{"formula": "the gas-phase dissociative ionization e⁻ + SiBr → Si⁺ + Br + 2 e⁻", "xc": "ωB97M-V//ωB97X-D3(BJ)", "remark": "not checked against measurements", "thermodynamic threshold energy at 0 K [eV]": 11.62}
{"formula": "gas-phase dissociative ionization e⁻ + InMe(NEtMe) → InMe⁺ + NEtMe + 2 e⁻", "xc": "CCSD(T)//ωB97X-D3(BJ)", "remark": "not checked against measurements", "thermodynamic threshold energy at 0 K [eV]": 8.51}
{"formula": "the gas-phase ion-pair formation e⁻ + ZnCl(dmae) → ZnCl⁻ + dmae⁺ (rearranged) + e⁻", "case": "dmae: 2-dimethylaminoethoxo", "xc": "PBE0-D3(BJ)//ωB97X-D3(BJ)", "remark": "not checked against measurements", "thermodynamic threshold energy at 0 K [eV]": 6.96}
{"formula": "gas-phase dissociative electron attachment e⁻ + GeMe3Cl → GeMe2Cl + CH3⁻", "xc": "CCSD(T)//ωB97X-D3(BJ)", "remark": "not checked against measurements", "thermodynamic threshold energy at 0 K [eV]": 3.42}